Mg2NiCu (Fm-3m, no. 225)
functional: MACE-MPA-0 (machine-learned potential)
lowest zone-centre optic mode frequency (negative when imaginary): 106.6 cm^-1

MgGdAg (P-62m, no. 189)
functional: GGA-PBEsol
remark: not the ground state
lowest zone-centre optic mode frequency (negative when imaginary): 63.00 cm^-1

Ba2Pt6AlP (R-3m, no. 166)
functional: GGA-PBEsol
lowest zone-centre optic mode frequency (negative when imaginary): 47.34 cm^-1

SrAuP (I41md, no. 109)
functional: MACE-MPA-0 (machine-learned potential)
lowest zone-centre optic mode frequency (negative when imaginary): 49.83 cm^-1

GaAlAsSb (R3m, no. 160)
functional: PET-MAD-S 1.6 (machine-learned potential)
lowest zone-centre optic mode frequency (negative when imaginary): 42.49 cm^-1

ScZnIn2 (Cmcm, no. 63)
functional: GGA-PBEsol
lowest zone-centre optic mode frequency (negative when imaginary): 58.63 cm^-1

ScRh2Si2 (I4/mmm, no. 139)
functional: PET-OMAD-S (machine-learned potential)
lowest zone-centre optic mode frequency (negative when imaginary): 152.1 cm^-1

NbIrIn (P-62m, no. 189)
functional: GGA-PBEsol
lowest zone-centre optic mode frequency (negative when imaginary): 75.14 cm^-1